Computed values

According to r²SCAN, YSi/AlGaN₂ (101̄0) has an interfacial energy γ of 0.89 J/m².
At the r²SCAN level, ScSi/Si (100), with In segregated at the interface shows an interfacial energy γ of 1.09 J/m².
According to r²SCAN, Y₂C/InAlAs₂ (001) has an interfacial energy γ of -1.87 J/m².
At the r²SCAN level, Ta₂AlC/ZnO (0001̄) shows an interfacial energy γ of -3.72 J/m².
At the r²SCAN level, RuGa/Si (100) shows an interfacial energy γ of -0.13 J/m².
According to r²SCAN, ZrN/InP (110) has an interfacial energy γ of 1.49 J/m².
At the r²SCAN level, WRh₃/3C-SiC (100) shows an interfacial energy γ of 1.39 J/m².
At the r²SCAN level, V₃Sn/Si (110) shows an interfacial energy γ of -0.15 J/m².
According to r²SCAN, ZrAl₃/ZnO (0001̄) has an interfacial energy γ of -3.14 J/m².
According to r²SCAN, HfW₂/Si (100) has an interfacial energy γ of 0.28 J/m².
At the r²SCAN level, Hf₂Ga/CdTe (001) shows an interfacial energy γ of 0.16 J/m².
According to r²SCAN, Pd5B2 on 4H-SiC(000-1) has an interfacial energy γ of 1.25 J/m².
According to r²SCAN, NiSi/Si (100), with Er segregated at the interface has an interfacial energy γ of 0.95 J/m².
At the r²SCAN level, NbSi₂/ZnTe (110) shows an interfacial energy γ of 1.82 J/m².
At the r²SCAN level, Mo5Si3 on Si(111), with segregated Ag shows an interfacial energy γ of 1.45 J/m².
According to r²SCAN, ScNi2 on BAs(001) has an interfacial energy γ of 0.45 J/m².